Simulation summary

When ordered Mg₀.₅Zn₀.₅O (P-4m2) is calculated with LDA, the formation energy per atom is -2.18 eV/atom.

When CsRbMgSe2 (I-4m2) is calculated with r2SCAN+rVV10, the formation energy per atom is -1.00 eV/atom.

When cinnabar-type HgO is calculated with rev-vdW-DF2, the formation energy per atom is -0.40 eV/atom. Experimentally, it has a formation enthalpy of -21.4 kcal/mol (hexagonal, 298 K).

We ran AM05 on ordered Sr₀.₅Ca₀.₅Sb₂ (P-1) (remark: doubtful: it includes the strain energy of another functional's geometry) and found that its formation energy per atom is -0.64 eV/atom.

When Zr2TiSe3Te3 (P3m1) is calculated with LDA, the formation energy per atom is -1.10 eV/atom.

When Sn₃CaSrO₈ (Cm) is calculated with r2SCAN+rVV10, the formation energy per atom is -2.39 eV/atom.

When Mg₂KCsAs₂ (P4mm) is calculated with vdW-DF2, the formation energy per atom is -0.82 eV/atom.

When MgY2HfO6 (R-3) is calculated with r2SCAN+D3(BJ)-ATM, the formation energy per atom is -3.63 eV/atom.